(0001) surface of GaN, three quarters of its topmost gallium atoms capped by NH2 and the remainder by NH3, after exchanging 1.0 NH2 per square nanometer for chlorine, reaction NH2(surface) + 1/2 Cl2(g) → Cl(surface) + 1/2 N2(g) + H2(g), surface unit cell of 1.05 nm² | RPBE//r²SCAN+rVV10 (remark: not checked against measurements; the polar slab has an unscreened field) | mean reaction energy (from zero up to this coverage): -1.36 eV
bare AlN(10-10) surface, reacted B2H6 (rearranged), at a coverage of 1.08/nm² | r²SCAN on r²SCAN+rVV10 geometries (remark: other products may be lower) | shift of the vacuum level by the adsorbate (relative to the adsorbate-free surface): 0.28 eV
cubic yttrium oxide, substitutional Si impurity at the Y site, charge 0, spin 1/2, on the Y site with 6 O at a mean 2.28 Å, about C1 symmetry, nucleus: Y with 6 O at 2.20 to 2.65 Å, with the most spin | r²SCAN on HSE06 geometries (remark: hardly checked against measurements for such a metal; this charge is never the stable one; the orbital term is left out, and may be large; the isotropic part lacks core polarization) | isotropic ⁸⁹Y hyperfine coupling a: -81.4 MHz | axial ⁸⁹Y hyperfine coupling b (A∥ = a + 2b): -4.48 MHz
aluminum (100) (clean starting surface, added chlorine coverage 3.1 nm⁻²), recoil ejection of AlCl from the surface, kick along the outward normal to the group fragment of 1 Al and 1 Cl as a whole with ligands that it shared with its neighbours, which has 6 Al-Al and 1 Cl-Al bonds to the surface and whose Al lies 3.98 Å below the highest atom, 1.27 nm² cell at 0 K | r²SCAN+rVV10 on r²SCAN geometries (remark: the same calculation in r2SCAN missed its lab check on differences between elements' cohesive energies) | frozen-atom removal energy (to take neutral fragment of 1 Al and 1 Cl far away with every atom frozen): 3.58 eV
hydroxylated (001) surface of anatase TiO2 with 4.7 terminal OH groups per nm², adsorbed product of the step O-H* + TiI4 → O-TiI3* + HI, at a coverage of 0.78/nm² | r²SCAN on r²SCAN+rVV10 geometries (remark: the real surface's full reconstruction is left out; the product may have lower forms) | shift of the vacuum level by the adsorbate (relative to the adsorbate-free surface): 0.57 eV
CuAu-I ordered InGaAs2 in P-4m2, Sn on In's site next to Zn on Ga's site, In and Ga in alternate (001) planes (the real alloy is mostly random), charge 0, atom: Sn with 4 As at 2.60 to 2.63 Å, part of the defect | PBEsol ΔSCF on r²SCAN geometries (remark: such values missed their lab check, which had only other elements; one k-point can split like atoms by about 0.3 eV) | core-level Sn 3d binding-energy shift (relative to Sn on In's site at charge +1): -0.24 eV
amorphous In-Ga-Zn oxide (In:Ga:Zn = 2:1:2), O atom (bonded to 3 In and 1 Zn; 2.93 Å from the defect) at an O vacancy (charge +2; the missing O was bonded to 3 In; nearest metals In at 2.3 Å, In at 2.4 Å, In at 2.5 Å, Zn at 3.2 Å and In at 3.4 Å) | DFT (r2SCAN) (remark: not checked against measurements; a learned potential made the glass; includes a lasting rearrangement of the glass; without the cell's charged background, about 0.2 eV higher per unit of positive charge; with the core hole its sign may differ) | initial-state O 1s binding-energy shift (relative to its element's mean in the defect-free film): 0.84 eV | initial-state O 1s binding-energy shift (relative to the same atom without the defect): 0.41 eV
outward N diffusion at stepped Ru(10-15), weakest-bound of 5 N adatoms per supercell (4.9 atoms/nm²), from its preferred site 2.15 to 4.3 Å below the surface to its preferred subsurface site in the top 2.15 Å, others still adsorbed | r²SCAN+rVV10 on rescaled rev-vdW-DF2 geometries (remark: not checked against measurements; not the effective barrier, as the route passes a lower minimum that would trap the atom) | energy of the saddle point relative to the starting site (without zero-point energy): 1.12 eV
a regular Ge-Ge bond near the interface of GeO2 on Ge(001) (model 2), 0.3 Å into the Ge from interface 1, at a site bonded to 3 Ge + 1 O | hybrid DFT (HSE06) (remark: one site in one model; shallow levels aren't counted) | stable charge across the gap of Ge: 0.00 e
Ir in Fm-3m, free-standing 2.15 nm diameter [110] nanowire, 69 atoms per repeat | DFT (r2SCAN) (remark: not checked against measurements) | excess energy over the bulk crystal (0 K): 0.484 eV/atom | excess energy per nominal surface area (0 K): 2.91 J/m²
ZrSiO4 (zirconium silicate) in I4_1/amd, tetragonal, vacancy–F complex (V_Zr–F_O), charge 0, spin 1/2, about C1 symmetry, nucleus: O with 1 Si at 1.63 Å and 2 Zr at 2.13 to 2.29 Å, 2.84 Å from the atom with the most spin | r²SCAN on HSE06 geometries (remark: this charge is never the stable one; in a test radical the isotropic part was over 25% off the all-electron value) | isotropic ¹⁷O hyperfine coupling a: -5.15 MHz | axial ¹⁷O hyperfine coupling b (A∥ = a + 2b): -5.01 MHz
CH3CH(CH3)NCHCH3 adsorbed on Co/Si-terminated CoSi2(110) | rev-vdW-DF2 | shortest bond from adsorbate C to surface Si: 1.95 Å | shortest bond from adsorbate N to surface Si: 1.75 Å | C-C bond length within the adsorbate: 1.53 Å | longest C-N bond length within the adsorbate: 1.49 Å